- tetragonal (P42/nmc) HfO2 with N on 3.12% of the anion sites and compensating vacancies on 1.56% of the O sites, clamped to the polar phase's (001) plane at -2% biaxial strain, in its own lowest orientation, Hf32O61N2 cell: r2SCAN+rVV10 (remark: the tetragonal cell is distorted, and is tetragonal only on average) ⟨Z*⟩ of Hf 5.21 e, ⟨Z*⟩ of O -2.63 e, ⟨Z*⟩ of N -3.22 e